First-principles data

- Mo$_{3}$Mn$_{3}$IrPt (space group Pm, no. 6), +3% biaxial strain in the (001) plane: LDA unit-cell edge length a 5.497 angstrom, unit-cell edge length b 4.338 angstrom, cell length c 5.303 angstrom, density ρ 12.84 g cm⁻³, mean nearest-neighbour distance 2.530 angstrom, shortest Mo–X distance (X in the first shell) 2.479 angstrom
- Sc$_{2}$TiSiO$_{7}$ (space group Cm, no. 8), -1.2% biaxial strain in the (001) plane: PBE unit-cell edge length a 6.388 angstrom, unit-cell edge length b 8.666 angstrom, cell length c 5.056 angstrom, density ρ 3.365 g cm⁻³, mean nearest-neighbour distance 1.786 angstrom, shortest O–X distance (X in the first shell) 1.629 angstrom